First-principles data

An In atom (neighbours O at 2.06, 2.11, 2.21, 2.22, 2.26 and 2.42 Å; nearest metal Ga at 3.09 Å; 4.48 Å from the defect) at an O vacancy (charge +1; the missing O was bonded to 1 In and 2 Ga; nearest metals Ga at 1.7 Å, In at 1.8 Å, Ga at 2.8 Å, Zn at 3.3 Å and Ga at 3.4 Å) in a-In–Ga–Zn–O with cation ratio In:Ga:Zn = 1:2:1 was studied in r2SCAN (remark: not checked against measurements; a learned potential made the glass; this method's Ga and In couplings were 30 to 70% too small in two measured radicals; the isotropic part lacks core polarization; this form is never the stable one in HSE06), where its ¹¹⁵In hyperfine tensor average (Axx + Ayy + Azz)/3 equals 37.2 MHz, its weakest principal hyperfine coupling to the indium-115 nucleus equals 36.5 MHz, its ¹¹⁵In A-tensor principal value (middle by absolute value) equals 36.9 MHz and its ¹¹⁵In A-tensor principal value (largest by absolute value) equals 38.1 MHz.